## 2D NbOI₂ (monolayer, NbOI₂ prototype), biaxial strain of -1%, optimized from a polar starting geometry
r2SCAN+rVV10 results
remark: not checked against measurements
lattice constant along the M–O chain axis: 3.855 Å
halogen-bridged lattice constant: 7.436 Å
separation of the two outermost atomic planes: 4.62 Å
metal dimerization, long minus short metal-metal distance across the halogen bridges: 1.258 Å
in-plane 2D electric polarization: 54 pC/m
effective charge from the dipole moment per metal atom divided by its polar displacement: 10.1 e